Compound, System, Method, Remark, BE(Al 2p3/2) relative to E_vac of the surface prior to adsorption (single-line experimental calibration) [eV]
fluorine-terminated alpha-Al₂O₃(0001) with 15.3 bridging fluorine atoms per square nanometer, "surface Al atom (bonded to 2 F and 3 O, and to C of the adsorbate; 0.8 Å below the adsorbate-free surface's top heavy atom) beside reacted CH2 (turned into CH2F (with F from the slab, on Al)), surface coverage 0.73 nm⁻²", HSE06 ΔSCF on r²SCAN+rVV10 geometries, "its lab check passed, but had no case like this; its calibration, in a metal, may not carry over; other products may be lower", 81.24